* RhPdZn2 (P4/mmm, #123): r²SCAN ε2^inter(0.5 eV) 15, ε2^inter(0.75 eV) 19, ε2^inter(1 eV) 21, ε2^inter(1.25 eV) 23, ε2^inter(1.5 eV) 22, ε2^inter(2 eV) 18
* Y8Sb3PTe4 (R-3m, #166): r2SCAN+rVV10 ε2^inter(3 eV) 7.0, ε2^inter(5 eV) 9.6
* Pd5Bi2Sb2 (C2/m): r²SCAN ε2^inter(3 eV) 13, ε2^inter(5 eV) 8.7
* Sc2CuAg (P4/mmm): r²SCAN ε2^inter(0.5 eV) 79, ε2^inter(0.75 eV) 21, ε2^inter(1 eV) 8.2, ε2^inter(1.25 eV) 7.1, ε2^inter(1.5 eV) 6.5, ε2^inter(2 eV) 6.2
* ScIr4Ga3 (P4/mmm, #123): r²SCAN ε2^inter(0.5 eV) 77, ε2^inter(0.75 eV) 43, ε2^inter(1 eV) 19, ε2^inter(1.25 eV) 14, ε2^inter(1.5 eV) 14, ε2^inter(2 eV) 17
* LaFeBN (P4/nmm, #129): r²SCAN ε2^inter(3 eV) 9.5, ε2^inter(5 eV) 5.5
* MnFe2 (I4/mmm, #139): r²SCAN ε2^inter(3 eV) 16, ε2^inter(5 eV) 7.4
* Y3Rh9Sn3B2 (P-62m, #189): r²SCAN ε2^inter(3 eV) 12, ε2^inter(5 eV) 10